- clean (100)-oriented TiN surface, reaction butanal → C4H7O* + H* (by C-H scission, on the surface's metal atoms), A = 1.16 nm² per cell: r2SCAN+rVV10 Bader charge of the reacting C atom at the transition state 0.00 e, Bader charge of the reacting H atom at the transition state -0.34 e
- bare Cu(111), reaction Hf(NEtMe)4 → C12H31HfN4* + H* (by C-H scission; Hf(NEtMe)4 = tetrakis(ethylmethylamido)hafnium) at a full inhibitor layer of butanethiol (bound by BuSH → C4H9S* + ½ H2; 6.1 per nm²), less one molecule per cell,, 1.48 nm² cell: r2SCAN+rVV10 (remark: an unconfirmed saddle) Bader charge of the reacting C atom at the transition state -0.18 e, Bader charge of the reacting H atom at the transition state -0.05 e
- bare Mo(110), reaction iPrOH → C3H7O* + H* (by C-H scission; iPrOH = isopropanol), 1.12 nm² cell: r2SCAN+rVV10 Bader charge of the reacting C atom at the transition state -0.23 e, Bader charge of the reacting H atom at the transition state -0.20 e
- bare ruthenium(0001), reaction Ru(EtCp)2 → C14H17Ru* + H* (by C-H scission; Ru(EtCp)2 = bis(ethylcyclopentadienyl)ruthenium) at a full inhibitor layer of butylphosphonic acid (bound by BuPO3H2 → PC4H10O3* + ½ H2; 5.7 per nm²), less one molecule per cell,, A = 1.57 nm² per cell: r2SCAN+rVV10 (remark: the reference layer relaxed to a lower form) Bader charge of the reacting C atom at the transition state -0.19 e, Bader charge of the reacting H atom at the transition state -0.13 e
- methylated amorphous SiO2 with 2.8 × 10¹⁴ Si-CH3/cm² and 1.4 × 10¹⁴ OH/cm² (SiOCH model), reaction C-H* + RuO4 → C-(RuO4·H)* at a full inhibitor layer of bis(dimethylamino)dimethylsilane (bound by SiMe2(NMe2)2 + H* → SiC4H12N* + C2H7N; 0.7 per nm²), A = 1.45 nm² per cell: r2SCAN+rVV10 (remark: one patch of a glass that a learned potential made; the slab may have a lower form) Bader charge of the reacting C atom at the transition state -0.84 e, Bader charge of the reacting H atom at the transition state 0.42 e
- bare W(110), reaction Hf(NMe2)4 → C8H23HfN4* + H* (by C-H scission; Hf(NMe2)4 = tetrakis(dimethylamido)hafnium) at a full inhibitor layer of hexamethyldisilazane (bound by SiMe3(NHSiMe3) → Si2C6H18N* + ½ H2; 2.0 per nm²), 1.48 nm² cell: r2SCAN+rVV10 (remark: an unconfirmed saddle; the inhibitors move aside, over an unknown barrier) Bader charge of the reacting C atom at the transition state 0.49 e, Bader charge of the reacting H atom at the transition state -0.33 e
- H-covered 4H-SiC(000-1) with bilayer steps, apart from the reacting sites, reaction SiCl2(g) → SiCl2* (addition to dangling bonds; the Si atom bridges the two sites) at an atom of a step's edge and the lower terrace's nearest (bare Si and bare C), A = 2.62 nm² per surface cell: r2SCAN+rVV10 Bader charge of the reacting C atom at the transition state -2.35 e
- clean (111) surface of Ir, reaction Ru(EtCp)2 → C14H17Ru* + H* (dissociative adsorption), A = 1.02 nm² per surface cell: r2SCAN+rVV10 (remark: other bonds change too) Bader charge of the reacting C atom at the transition state -0.12 e, Bader charge of the reacting H atom at the transition state 0.06 e
- hydroxylated ZrO2(-111) in the monoclinic phase, with 4.5 bridging OH/nm², reaction Ru(tmm)(CO)3 → RuC7H6O3* (in which its C bonds to the surface's O; Ru(tmm)(CO)3 = tricarbonyl(trimethylenemethane)ruthenium), A = 1.33 nm² per cell: r2SCAN+rVV10 Bader charge of the reacting C atom at the transition state 1.12 e
- amorphous HfO2 with 6.7×10¹⁴ OH/cm², reaction O-H* + butanal → O-(butanal·H)*, A = 1.19 nm² per cell: r2SCAN+rVV10 (remark: one patch of a glass that a learned potential made; other bonds change too) Bader charge of the reacting C atom at the transition state 1.04 e
- bare platinum(111), reaction Hf(NMe2)4 → C8H23HfN4* + H* (by C-H scission; Hf(NMe2)4 = tetrakis(dimethylamido)hafnium) at a full inhibitor layer of (dimethylamino)trimethylsilane (bound by SiMe3(NMe2) → SiC5H14N* + ½ H2; 1.8 per nm²), less one molecule per cell,, A = 1.67 nm² per cell: r2SCAN+rVV10 Bader charge of the reacting C atom at the transition state 0.60 e, Bader charge of the reacting H atom at the transition state 0.00 e